When C3H9ClSi [P21/m] (at 2 GPa) is calculated with rVV10 (remark: doubtful), the electron effective mass is 0.58 m_0. We ran PET-OMat-S (machine-learned potential) on Ag2HfRb2Te4 [C2/m, monoclinic] and found that its atomic volume is 33 Å^3/atom. We ran M05-2X on Cd5Mg2Te7 [R3m, rhombohedral] (-2.4% [0001] uniaxial strain) and found that its calculated lowest direct bandgap is 4.041 eV. We ran DFT (r2SCAN) on Ba4I5Sb [Immm, orthorhombic] (at the lattice parameters of Ba4AsI5) and found that its calculated band gap is 1.5 eV. We ran DFT (r2SCAN) on Fe4GaSc [F-43m, cubic] (tetrahedral spin order) and found that its density of states within about 0.2 eV of the Fermi energy is 0.922 states/eV per atom and its highest spin magnetic moment among all atomic sites is 2.227 Bohr magnetons. We ran DFT-PBEsol on Ba5N2SSe [Cm, monoclinic] (remark: doubtful) and found that its electron effective mass is 0.32 m_0. When ordered Sr0.5Ca0.5S0.5Se0.5 [R3m, rhombohedral] is calculated with RPA@r2SCAN (remark: doubtful: it includes the strain energy of another functional's geometry), the formation enthalpy is -2.4 eV atom⁻¹. When ordered Ta0.5Nb0.5Rh3 [P4/mmm, tetragonal] (biaxially strained by -4.5% in the (001) plane, cell otherwise fixed) is calculated with AM05, the density of states within about 0.2 eV of the Fermi energy is 0.476 states/eV per atom. We ran hybrid DFT (HSE06) on In2BiTe [P4/mmm] and found that its formation enthalpy is -0.2 eV atom⁻¹. When H6NaPrRu [P4/nmm, tetragonal] is calculated with DFT (r2SCAN) (remark: doubtful: it includes the strain energy of another functional's geometry), the formation enthalpy is -0.5 eV atom⁻¹. When Sn2MgO3 [Pmn21] (+2% biaxial strain in the (001) plane) is calculated with DFT (r2SCAN), the hole effective mass (harmonic mean over directions) is 0.656 m_0, the optical transition energy (median) is 4.501 eV, the strain-induced change in total energy is 2.411 meV/atom and the mean biaxial stress (tension positive) is 1.094 GPa. When HgPb5S3Te3 [P3m1, trigonal] is calculated with r2SCANh, the calculated band gap is 0.9 eV.